Simulation summary

Mg2SnZnO4 [P2/m]
functional: DFT-r2SCAN
remark: doubtful
harmonic average of the effective mass of holes over crystal directions: 1.321 m₀

SiTi3 [Fm-3m]
functional: DFT-PBEsol
ΔHf: -0.37 eV atom⁻¹

C5Cl3MnO5Sn [P21/c], +2% biaxial strain in the (001) plane
functional: r2SCAN+rVV10
calculated bandgap energy: 3.86 eV

Cd3MgSSe3 [P3m1]
functional: DFT-r2SCAN
C13: 38.48 GPa
C33: 85.60 GPa
C44: 13.76 GPa
Voigt-Reuss-Hill Poisson ratio ν_VRH: 0.364
aggregate compressional wave velocity VP: 3.940 km s⁻¹
vt (polycrystal): 1.823 km s⁻¹

Nb2Mn [I4/mmm]
functional: PET-OMat-S (machine-learned potential)
C44: 58.52 GPa
Voigt-Reuss-Hill Poisson ratio ν_VRH: 0.348
aggregate compressional wave velocity VP: 5.632 km s⁻¹
vt (polycrystal): 2.722 km s⁻¹
Debye temperature from elastic constants: 362.4 K

HfPdMnGa [F-43m]
functional: DFT-PBEsol
B0: 181 GPa

ScZn2SbO6 [R3]
functional: MACE-MPA-0 (machine-learned potential)
B0: 159 GPa

Pb5Se4Te [I4/m]
functional: PET-OMat-S (machine-learned potential)
C44: 11.82 GPa
Voigt-Reuss-Hill Poisson ratio ν_VRH: 0.287
aggregate compressional wave velocity VP: 2.998 km s⁻¹
vt (polycrystal): 1.639 km s⁻¹
Debye temperature from elastic constants: 173.0 K